{"formula": "Gd3BiO4Cl4", "sg": "Amm2, #38", "xc": "r2SCAN", "n(Bi 6p) per atom summed over filled states": 1.3, "centroid of the occupied Bi 6p PDOS (E_VBM = 0) [eV]": -3.20, "n(O 2p) per atom summed over filled states": 4.9, "centroid of the occupied O 2p PDOS (E_VBM = 0) [eV]": -1.94, "n(Cl 3p) per atom summed over filled states": 5.5, "centroid of the occupied Cl 3p PDOS (E_VBM = 0) [eV]": -2.00}
{"formula": "IrPt2", "sg": "P-3m1, #164", "xc": "r2SCAN", "L* (CIELAB colour)": 90, "CIELAB a* (+ red, − green)": 1, "b* value": 2, "chroma (C*ab)": 2}
{"formula": "La2YMgN", "sg": "P4/mmm, #123", "xc": "r2SCAN+rVV10", "optical absorption per unit volume of a small spherical particle in water between 400 and 700 nm [μm²/μm³]": 25, "optical absorption per unit volume of a small spherical particle in water between 700 and 1350 nm [μm²/μm³]": 7.6}
{"formula": "Hf7ZrO16", "sg": "P1", "xc": "r2SCAN", "hole effective mass mh* at 2° from the (001) normal [mₑ]": 1.2, "hole effective mass at 44° from the b axis [mₑ]": 2.6, "valence-band hole effective mass at an angle of 44° to a [mₑ]": 6.9}
{"formula": "K3Y(PO4)2", "sg": "P-3m1, #164", "xc": "r2SCAN", "E(VB) − E(VB−1) [eV]": 0.00}
{"formula": "CsNaSnBr6", "sg": "P312", "xc": "r2SCAN+SOC", "spin splitting ΔEVB [meV]": 4, "conduction-band spin splitting Δc [meV]": 0.00}
{"formula": "GaPO4", "sg": "P21, #4", "xc": "r2SCAN", "B/G": 1.53, "longitudinal sound velocity vL [km/s]": 3.75, "transverse sound velocity [km/s]": 2.22, "average sound speed v_avg [km/s]": 2.46, "Debye temperature (ΘD) [K]": 297, "lower limit of lattice thermal conductivity [W/mK]": 0.75}
{"formula": "BaMg9Al3", "sg": "C2/m, #12", "xc": "r2SCAN", "bandwidth of hyperbolic dispersion [eV]": 0.00, "average interband ε₂ between 800 and 2500 nm": 69}
{"formula": "CaPt(PO4)2", "sg": "P-3, #147", "xc": "r2SCAN shifted to the HSE06 gap", "direct absorption edge (α = 1 μm⁻¹) [eV]": 4.45, "calculated absorption onset energy minus bandgap [eV]": 0.15, "direct absorption edge (α = 10 μm⁻¹) [eV]": 4.48, "direct absorption coefficient at 589 nm [per μm]": 0.00, "ideal solar cell efficiency for a 0.5 μm thick absorber with direct absorption only [%]": 0.0}
{"formula": "Hf3Ni3Bi4", "sg": "I-43d", "xc": "r2SCAN", "calculated Eg^dir [eV]": 0.86, "calculated energy gap including spin-orbit interaction [eV]": 0.58}
{"formula": "Fr2PuSe3", "sg": "C2/m, #12", "xc": "r2SCAN+rVV10", "Pu magnetic moment [Bohr magnetons]": 4.28}
{"formula": "Li3Tl3HgBr8", "sg": "R-3m, #166", "xc": "r2SCAN+rVV10", "E(VB) − E(VB−1) [eV]": 0.47}
{"formula": "Pb(XeF2)3(AsF6)2", "sg": "C2/m, #12", "xc": "r2SCAN+rVV10", "CBM effective mass [mₑ]": 1.40}
{"formula": "VRh3Al2", "sg": "P4/mmm, #123", "xc": "r2SCAN", "max. atomic-sphere spin moment ms [Bohr magnetons]": 1.15}
{"formula": "Cs2MnBr4", "sg": "Pnma, #62", "xc": "r2SCAN+U+rVV10", "C44 [GPa]": 3.3, "C55 [GPa]": 5.6, "C66 [GPa]": 4.3}
{"formula": "Ti2Sn(PO4)3", "sg": "R-3c", "xc": "r2SCAN+U", "compression modulus [GPa]": 134}
{"formula": "ScSeO4", "sg": "Pc, #7", "xc": "r2SCAN", "nearest-neighbour bond length d(Se–O) [Å]": 1.62, "nearest-neighbour bond length d(Sc–O) [Å]": 1.87}
{"formula": "Au3TiTe4", "sg": "P-43m, #215", "xc": "r2SCAN+rVV10", "unscreened Drude plasma frequency ħω_p [eV]": 2.58, "lowest plasmon energy ħω_pl [eV]": 14.56, "fraction of incident sunlight absorbed by an opaque specimen [%]": 64, "fraction of daylight transmitted by a 10-nm-thick film [%]": 41, "average interband ε₂ between 800 and 2500 nm": 4.2}
{"formula": "Y3FeZn", "sg": "C2/m, #12", "xc": "r2SCAN", "maximum ρλ over the transport axes [×10⁻¹⁶ Ω m²]": 35.0, "spin polarization P of the electric current [%]": 7}
{"formula": "CaMg3Zn3", "sg": "P21/m, #11", "xc": "r2SCAN", "unscreened Drude plasma frequency ħω_p [eV]": 4.76, "lowest bare plasma energy over all polarisations [eV]": 3.94, "lowest plasmon energy ħω_pl [eV]": 10.87, "−ε1/ε2 at 633 nm": 0.69, "fraction of incident sunlight absorbed by an opaque specimen [%]": 25, "fraction of daylight transmitted by a 10-nm-thick film [%]": 21}
{"formula": "MoPt2Si3", "sg": "Pmc21", "xc": "r2SCAN", "reflectivity (450 nm) [%]": 44, "reflectivity (550 nm) [%]": 44, "reflectivity (633 nm) [%]": 47, "reflectivity (650 nm) [%]": 47}
{"formula": "Ca3YSc3Te8", "sg": "R-3m, #166", "xc": "r2SCAN+rVV10", "bandwidth of hyperbolic dispersion [eV]": 0.08, "average interband ε₂ between 800 and 2500 nm": 0.85}
{"formula": "Sr2MgZn6", "sg": "P-3m1", "xc": "r2SCAN", "E_form [eV per atom]": -0.16}
{"formula": "Ni3Al15Ge4", "sg": "Im-3m", "xc": "r2SCAN", "imaginary part of the dielectric constant due to interband transitions at 3 eV": 27, "imaginary part of the dielectric constant due to interband transitions at 5 eV": 6.5}